{"compound": "Ti3Al2", "space_group": "R-3m", "system": "Hf incorporated on the Ti sublattice (next to 7 Al and 7 Ti), sublattice concentration 1/21", "method": "GGA-PBEsol", "energy of substitution [eV]": 0.19}
{"compound": "Nb4W2RuCu", "space_group": "R-3m", "system": "Ta incorporated on the W sublattice, sublattice concentration 1/8", "method": "HSE", "energy of substitution [eV]": 0.20}
{"compound": "TaNbIn", "space_group": "I4mm", "system": "Sn incorporated on the In sublattice, sublattice concentration 1/9", "method": "r²SCAN", "energy of substitution [eV]": -0.47}
{"compound": "In4AlAs3Sb2", "space_group": "P1", "system": "Hf incorporated on the In sublattice (site 2 of 4), sublattice concentration 1/12", "method": "r²SCAN", "remark": "doubtful", "energy of substitution [eV]": 0.87}
{"compound": "Ga2Al2As3Sb", "space_group": "Cm", "system": "Si incorporated on the Sb sublattice (site 2 of 2), sublattice concentration 1/6", "method": "PET-OMat-S (machine-learned potential)", "energy of substitution [eV]": 0.45}
{"compound": "Mg3HgS4", "space_group": "Pmn21", "system": "Bi substituting for Mg (site 2 of 2), 1 in 12", "method": "GGA-PBEsol", "energy of substitution [eV]": 3.79}
{"compound": "Hf2TaNb3N6", "space_group": "P3m1", "system": "Pb incorporated on the Hf sublattice (site 1 of 2), sublattice concentration 1/8", "method": "GGA-PBEsol", "energy of substitution [eV]": 7.22}
{"compound": "ScCuHfS4", "space_group": "Imma", "system": "P incorporated on the S sublattice (next to 1 Cu, 1 Hf and 2 Sc), sublattice concentration 1/16", "method": "GGA-PBEsol", "energy of substitution [eV]": 2.39}
{"compound": "1T-ZrTe2", "system": "Ag incorporated on the Zr sublattice, sublattice concentration 1/9", "method": "rVV10", "energy of substitution [eV]": 3.52}
{"compound": "orthorhombic ZnSiN2", "system": "Ta incorporated on the Zn sublattice, sublattice concentration 1/8", "method": "LDA", "remark": "doubtful: it includes the strain energy of another functional's geometry", "energy of substitution [eV]": 4.04}
{"compound": "Pb2STe", "space_group": "Pmc21", "system": "In incorporated on the Pb sublattice (6-fold site), sublattice concentration 1/16", "method": "GGA-PBEsol", "energy of substitution [eV]": 0.51}
{"compound": "Sb4SeTe5", "space_group": "Cm", "system": "S incorporated on the Te sublattice (site 3 of 5), sublattice concentration 1/15", "method": "LDA", "remark": "doubtful: it includes the strain energy of another functional's geometry", "energy of substitution [eV]": -0.20}